crystal & symmetry & method & result \\
\hline
LaCo2SbN & Cmcm, No. 63 & r²SCAN & principal component of the electric field gradient at the lanthanum site -9.38 ×10²¹ V/m²; asymmetry parameter of the electric field gradient at La 0.68; magnitude of the La quadrupole coupling constant 46.7 MHz; highest nuclear quadrupole resonance frequency of lanthanum 9.53 MHz; principal component of the electric field gradient at the cobalt site 1.90 ×10²¹ V/m²; asymmetry parameter of the electric field gradient at Co 0.37 \\
Y4PtGa12 & Im-3m, No. 229 & r²SCAN & average volume per atom 18.5 Å³/atom \\
Ca2Pd3CuGa4 & P-4m2, No. 115 & r²SCAN & bulk modulus K 90 GPa \\
C14H10Br2CuN4 & P2_1/c, No. 14 & r2SCAN+rVV10 & formation energy 0.04 eV/atom \\
CeSmN2 & R-3m, No. 166 & r²SCAN & average imaginary part of the interband relative permittivity (800–2500 nm) 10 \\
Y2ZnGa2 & C2/m, No. 12 & r²SCAN & principal component of the electric field gradient at the zinc site 3.63 ×10²¹ V/m²; asymmetry parameter of the electric field gradient at Zn 0.46; magnitude of the Zn quadrupole coupling constant 10.7 MHz; highest nuclear quadrupole resonance frequency of zinc 3.10 MHz \\
CaLaMnFeO6 & Pc, No. 7 & r2SCAN+U shifted to the HSE06 gap & refractive index n for 589 nm light polarised almost normal to the a–b plane 2.59; n (E ∥ b, λ = 589 nm) 2.59; refractive index at 589 nm for light polarized at 6° to a 2.60 \\
YNi4In8 & I4/mmm & r²SCAN & 450 nm reflectance 51 %; 550 nm reflectance 56 %; 633 nm reflectance 55 %; 650 nm reflectance 54 % \\